1. low-density amorphous structure of InGaZnO4 at 4.75 grams per cubic centimetre, O atom (bonded to 1 In, 1 Ga and 1 Zn; 2.87 Å from the defect) at an O vacancy holding one H (charge -1; as H on metal; the missing O was bonded to 2 In and 1 Ga; nearest metals Ga at 1.7 Å, In at 1.9 Å, Ga at 3.3 Å, Zn at 3.6 Å and In at 3.7 Å): LAK on r2SCAN geometries (remark: such values missed their lab check; a learned potential made the glass; it may ionize in a larger cell; metals trap two of the electrons, and in HSE06 such forms are almost never as stable as charge +1) ¹⁷O quadrupole coupling constant (C_Q) 4.57 MHz